Formula  Space group  Case  Functional  Remark  Result
Sc5O2  C2/c  (5 1 0)-oriented surface  RPBE  -  adsorption energy of atomic nitrogen at the GGA-RPBE level -3.30 eV
TiNiGe  Pnma  (2 1 0)-oriented surface  RPBE  -  adsorption energy of atomic nitrogen at the GGA-RPBE level -0.71 eV; adsorption energy of atomic oxygen at the GGA-RPBE level -0.93 eV; RPBE adsorption energy difference E_ads(N) − E_ads(O) 0.22 eV
Ti4GeN3  P63/mmc  (10-10)-oriented surface  RPBE  -  adsorption energy of atomic nitrogen at the GGA-RPBE level -0.54 eV
Hf3GeN2  P63/mmc  (10-10)-oriented surface  RPBE  -  adsorption energy of atomic nitrogen at the GGA-RPBE level -0.85 eV
Na5Hg2  Ibam  -  RPBE  relaxed again to a volume 14% larger than its try's  adsorption energy of atomic nitrogen at the GGA-RPBE level 1.87 eV
WPt  Fd-3m  (1 1 1)-oriented surface  RPBE  -  adsorption energy of atomic nitrogen at the GGA-RPBE level -2.11 eV
DyMn6Sn6  P6/mmm  (0001)-oriented surface  RPBE  -  adsorption energy of atomic nitrogen at the GGA-RPBE level -0.49 eV
Y2Cu5Al5  Pmmm  -  RPBE  -  adsorption energy of atomic nitrogen at the GGA-RPBE level -1.16 eV
Nb3Te  P4/nmm  (0 0 1)-oriented surface, slab: large  RPBE  -  adsorption energy of atomic nitrogen at the GGA-RPBE level 2.72 eV
NaTl-type LiGa  -  (1 1 1)-oriented surface  RPBE  relaxed again to a volume 8% larger than its try's  adsorption energy of atomic nitrogen at the GGA-RPBE level 0.80 eV
Y5NiS4  C2/m  -  RPBE  -  adsorption energy of atomic nitrogen at the GGA-RPBE level -1.66 eV
BaAu2  P6/mmm  (10-11) surface  RPBE  -  adsorption energy of atomic nitrogen at the GGA-RPBE level 2.26 eV
Ta3Al  Cmcm  (1 1 0)-oriented surface  RPBE  -  adsorption energy of atomic nitrogen at the GGA-RPBE level -2.25 eV
Dy6TmS8  Fm-3m  (100) surface  RPBE  -  adsorption energy of atomic nitrogen at the GGA-RPBE level 0.27 eV
Co5Al6  P-3m1  (0001)-oriented surface  RPBE  -  adsorption energy of atomic nitrogen at the GGA-RPBE level -0.02 eV
Ni13In9  C2/m  -  RPBE  -  adsorption energy of atomic nitrogen at the GGA-RPBE level -0.07 eV